r²SCAN+rVV10 run on clean GaAs(001)-c(4×4)α, reaction PH2C(CH3)3(g) → PHC(CH3)3* + H* (dissociative adsorption; PHC(CH3)3 goes to the Ga atom and H to the As atom) at the two atoms of one dimer (bare Ga and bare As), the dimer is the middle one of its block, 1.28 nm² cell finished: TS distance between the P and Ga atoms that become bonded = 2.34 Å, TS distance between the H and As atoms that become bonded = 1.74 Å, transition-state interatomic distance of the P–H bond broken in the reaction = 1.86 Å, νi(TS), lower bound = 756 1/cm